Formula  Symmetry  System  Theory  Result
ordered YTe0.5S0.5  P63/mmc, #194  -  vdW-DF2  density of electronic states g(E) within roughly 0.2 eV on either side of the Fermi level 0.307 states/eV per atom
(11-20)-oriented LaSi3Ta surface  P63/mmc, #194  6.2 Å thick film  optB88-vdW  density of electronic states g(E) within roughly 0.2 eV on either side of the Fermi level 0.692 states/eV per atom
YZn3  Pnma  (001) surface, 9.9 Å film  DFT (PBEsol)  density of electronic states g(E) within roughly 0.2 eV on either side of the Fermi level 0.685 states/eV per atom
MnCu4In  P63mc  (10-10) surface, 12.7 Å film  HSE12  density of electronic states g(E) within roughly 0.2 eV on either side of the Fermi level 0.250 states/eV per atom; spin polarisation near the Fermi level 0.99 %
(001)-oriented Hf2Sb surface  I4/mmm, #139  4.7 Å thick film  r²SCAN+rVV10  density of electronic states g(E) within roughly 0.2 eV on either side of the Fermi level 1.056 states/eV per atom
(001)-oriented CmAs surface  Fm-3m, #225  14.5 Å thick film  optB86b-vdW+SOC  density of electronic states g(E) within roughly 0.2 eV on either side of the Fermi level 0.176 states/eV per atom; maximum spin magnetic moment on a single atom 6.460 Bohr magnetons; maximum absolute m_orb over all atomic sites 0.110 Bohr magnetons
SeZr3  -  (110) surface slab, ca. 8 Å thick, outermost zirconium exchanged for tin  DFT (r2SCAN)  density of electronic states g(E) within roughly 0.2 eV on either side of the Fermi level 0.477 states/eV per atom
Y3PtAu2In3  P-62m  -  hybrid DFT (HSE06)  density of electronic states g(E) within roughly 0.2 eV on either side of the Fermi level 0.355 states/eV per atom
ScNi2P2  I4/mmm  (100) surface, 7.4 Å film  DFT (r2SCAN)  density of electronic states g(E) within roughly 0.2 eV on either side of the Fermi level 0.487 states/eV per atom
(100)-oriented Fe7Mn surface  I4/mmm, #139  3.9 Å thick film  hybrid DFT (HSE06)  density of electronic states g(E) within roughly 0.2 eV on either side of the Fermi level 0.351 states/eV per atom; spin polarisation near the Fermi level -18.85 %; maximum spin magnetic moment on a single atom 3.930 Bohr magnetons
(11-20)-oriented AgIn3 surface  P-6m2, #187  4.8 Å thick film  DFT (r2SCAN)  density of electronic states g(E) within roughly 0.2 eV on either side of the Fermi level 0.464 states/eV per atom
(11-20)-oriented vanadium surface  Im-3m, #229  10.7 Å thick film  TM  density of electronic states g(E) within roughly 0.2 eV on either side of the Fermi level 1.618 states/eV per atom
(100)-oriented CuMoTi surface  P4/nmm, #129  7.8 Å thick film  DFT (LDA)  density of electronic states g(E) within roughly 0.2 eV on either side of the Fermi level 0.984 states/eV per atom
WRh2  I41/amd  (001) surface, 11.5 Å film  rev-vdW-DF2  density of electronic states g(E) within roughly 0.2 eV on either side of the Fermi level 0.870 states/eV per atom
NaZrS2  R-3m  (11-20) surface, 9.1 Å film  TM  density of electronic states g(E) within roughly 0.2 eV on either side of the Fermi level 0.259 states/eV per atom
Co4FeMn5  P4/mmm, #123  -  DFT (PBEsol)  density of electronic states g(E) within roughly 0.2 eV on either side of the Fermi level 0.939 states/eV per atom; spin polarisation near the Fermi level 80.72 %; G_VRH 112.0 GPa; aggregate Young's modulus Y (VRH) 288.7 GPa; elastic stiffness coefficient c11 322.0 GPa; elastic stiffness coefficient c12 181.3 GPa